Calculated properties

In the lab, TiO2 (I41/amd) shows a static permittivity of 31 (anatase). According to GGA-PBEsol, anatase titanium dioxide in No. 141 has an εs of 49.
According to DFT-LDA, cubic ScCuSn in No. 216 has an elastic stiffness coefficient c44 of 64.79 GPa, a polycrystalline Poisson's ratio ν (Hill average) of 0.248, a longitudinal acoustic velocity (polycrystalline average) of 5.318 km/s, an aggregate shear-wave velocity VS of 3.078 km/s and a Debye temperature from elastic constants of 383.6 K.
According to DFT-LDA, tetragonal AlBN2 in No. 115 ([001], [100] shear strain component = +1.5%) (remark: doubtful) has a directionally averaged hole effective mass (harmonic mean) of 0.922 m0.
According to PBE+D3(BJ), tetragonal ordered AlAs0.5Sb0.5 in No. 115 has a compression modulus of 62 GPa.